| Crystal | Space group | System | Functional | Remark | Result |
|---|---|---|---|---|---|
| spinel magnesium orthogermanate | - | -3% uniaxial strain along [001] | PBEsol | - | minimum optical phonon frequency ω_min at the Γ point (imaginary modes negative) 192.3 cm-1 |
| ilmenite-type zinc metagermanate | R-3, rhombohedral | - | PBEsol | - | minimum optical phonon frequency ω_min at the Γ point (imaginary modes negative) 126.6 cm-1; average κL at 300 K 9.226 W/(m K); phonon thermal conductivity perpendicular to the c-axis at 300 K 10.38 W/(m K); c-axis component of the lattice thermal conductivity tensor at 300 K 6.924 W/(m K); direction-averaged lattice contribution to the thermal conductivity at 300 K with every element isotopically pure 9.383 W/(m K) |
| Sn6Se5Te | C2/m, monoclinic | - | r2SCAN | - | minimum optical phonon frequency ω_min at the Γ point (imaginary modes negative) -56.22 cm-1 |
| CaAlF6 | Fm-3m, cubic | -0.75% uniaxial strain along [111] | HSE06 | doubtful: the cells may be in different spin or electronic states, so their differences needn't come from the stated change | minimum optical phonon frequency ω_min at the Γ point (imaginary modes negative) 41.74 cm-1 |
| Ca2MnO3 | P-3m1, trigonal | - | PBEsol | - | minimum optical phonon frequency ω_min at the Γ point (imaginary modes negative) 83.07 cm-1 |
| Be3N2 | P63/mmc | +1.2% biaxial strain in the (0001) plane | PET-OMAD-S (machine-learned potential) | - | minimum optical phonon frequency ω_min at the Γ point (imaginary modes negative) 213.5 cm-1 |
| Ba2CuIrGe6 | Amm2, orthorhombic | - | r2SCAN | - | minimum optical phonon frequency ω_min at the Γ point (imaginary modes negative) 74.67 cm-1 |
| NbAgCo4 | F-43m, cubic | - | PET-OMat-S (machine-learned potential) | - | minimum optical phonon frequency ω_min at the Γ point (imaginary modes negative) 122.2 cm-1 |
| V6C3N2 | C2/m | - | PET-OMAD-S (machine-learned potential) | - | minimum optical phonon frequency ω_min at the Γ point (imaginary modes negative) 224.6 cm-1 |
| ordered Mg0.25Zn0.75Se | Pm, monoclinic | - | PBEsol | - | minimum optical phonon frequency ω_min at the Γ point (imaginary modes negative) 49.08 cm-1; mean electronic dielectric constant ε∞ 6.583; orientationally averaged refractive index in the long-wavelength limit 2.566 |
| ordered In0.25Ga0.25Al0.5N | I-42m, tetragonal | +1.2% biaxial strain in the (001) plane | PET-OMat-S (machine-learned potential) | - | minimum optical phonon frequency ω_min at the Γ point (imaginary modes negative) 169.0 cm-1 |
| LaRh2In2B | P4/mmm | on the lattice of LaCo2In2B | PET-OMat-S (machine-learned potential) | - | minimum optical phonon frequency ω_min at the Γ point (imaginary modes negative) 91.45 cm-1 |
| KBeAs | P-6m2, hexagonal | on the lattice of KBeP | vdW-DF2 | - | minimum optical phonon frequency ω_min at the Γ point (imaginary modes negative) 112.4 cm-1 |
| CdGaAlSSe3 | P1, triclinic | - | r2SCAN | - | minimum optical phonon frequency ω_min at the Γ point (imaginary modes negative) 66.18 cm-1 |
| Ti3Pt3Ge2Sn | I-4m2 | - | r2SCAN | - | minimum optical phonon frequency ω_min at the Γ point (imaginary modes negative) 82.45 cm-1 |
| Hf2In2N | R-3m | - | PBEsol | - | minimum optical phonon frequency ω_min at the Γ point (imaginary modes negative) 54.63 cm-1 |
| CaMgO2 (calcium magnesium dioxide) | Pmmn, orthorhombic | - | r2SCAN+D3(BJ)-ATM | - | minimum optical phonon frequency ω_min at the Γ point (imaginary modes negative) 116.3 cm-1; mean electronic dielectric constant ε∞ 3.370; orientationally averaged refractive index in the long-wavelength limit 1.836 |
| ordered AlP0.2Sb0.8 | Imm2, orthorhombic | - | r2SCAN | - | minimum optical phonon frequency ω_min at the Γ point (imaginary modes negative) 59.28 cm-1; average κL at 300 K 28.54 W/(m K); direction-averaged lattice contribution to the thermal conductivity at 300 K with every element isotopically pure 29.13 W/(m K) |
| ZrMoSe4 | Pmmn, orthorhombic | - | rVV10 | - | minimum optical phonon frequency ω_min at the Γ point (imaginary modes negative) 16.06 cm-1 |
| TiAg3 | P63/mmc, hexagonal | -2% biaxial strain in the (0001) plane | EAM (force field) | - | minimum optical phonon frequency ω_min at the Γ point (imaginary modes negative) 72.22 cm-1 |
| CsAgCaH4 | I4mm, tetragonal | - | PET-OMAD-S+D3(BJ) (machine-learned potential) | doubtful: it relaxed to a cell whose proportions differ from the given one's by over 8% | minimum optical phonon frequency ω_min at the Γ point (imaginary modes negative) -631.3 cm-1 |
| Bi3AsS3Te3 | Pm | on the lattice of Bi3SbS3Te3 | PET-OMat-S+D3(BJ) (machine-learned potential) | - | minimum optical phonon frequency ω_min at the Γ point (imaginary modes negative) -109.5 cm-1 |
| ordered RbCl0.25Br0.75 | Pm-3m, cubic | -2.4% uniaxial strain along [110] | PET-MAD-S 1.6+D3(BJ) (machine-learned potential) | - | minimum optical phonon frequency ω_min at the Γ point (imaginary modes negative) 30.65 cm-1 |
| Al3B2As5 | Imm2, orthorhombic | - | PBE0 | - | minimum optical phonon frequency ω_min at the Γ point (imaginary modes negative) 82.07 cm-1 |
| Au2CaSnS3Te | Cm, monoclinic | - | PBEsol | - | minimum optical phonon frequency ω_min at the Γ point (imaginary modes negative) 18.03 cm-1 |
| ThTeF2 | Pmmn, orthorhombic | - | SevenNet-0+D3(BJ) (machine-learned potential) | - | minimum optical phonon frequency ω_min at the Γ point (imaginary modes negative) 64.76 cm-1 |
| Hf2InN | R-3m, rhombohedral | - | r2SCAN | - | minimum optical phonon frequency ω_min at the Γ point (imaginary modes negative) 83.16 cm-1; phonon-induced electrical resistivity parallel to the basal plane at 300 K 22.66 micro-ohm cm; c-axis resistivity due to electron-phonon scattering at 300 K 27.33 micro-ohm cm; electron-phonon coupling constant λ 0.418; electron mean free path at 300 K 7.615 nm |
| černýite (copper cadmium tin sulphide) | - | at 6 GPa | HSE06 | - | minimum optical phonon frequency ω_min at the Γ point (imaginary modes negative) 51.86 cm-1 |
| TiCu2Ga | F-43m | - | PBEsol | - | minimum optical phonon frequency ω_min at the Γ point (imaginary modes negative) 163.1 cm-1; electron-phonon coupling constant λ 0.380; electron mean free path at 300 K 5.129 nm |
| LiBeN | P21/c, monoclinic | - | PBEsol | - | minimum optical phonon frequency ω_min at the Γ point (imaginary modes negative) 274.7 cm-1; average κL at 300 K 16.17 W/(m K); direction-averaged lattice contribution to the thermal conductivity at 300 K with every element isotopically pure 16.58 W/(m K) |
| MnP-type palladium monosilicide | Pnma, orthorhombic | -3% biaxial strain in the (001) plane | r2SCAN | - | minimum optical phonon frequency ω_min at the Γ point (imaginary modes negative) 100.3 cm-1 |
| CdBeZn2O4 | I-42m, tetragonal | - | PBE0 | - | minimum optical phonon frequency ω_min at the Γ point (imaginary modes negative) 126.8 cm-1 |